Computed values

Task: estimate the LAK on r2SCAN geometries result for an In atom (bonded to 5 O at 2.07 to 2.37 Å) in low-density a-InGaZnO4 model with ρ = 4.75 g·cm⁻³ (defect-free, quenched sample 5) (remark: such values missed their lab check, which had only other elements; a learned potential made the glass).
Answer: ¹¹⁵In quadrupolar coupling constant C_Q 247 MHz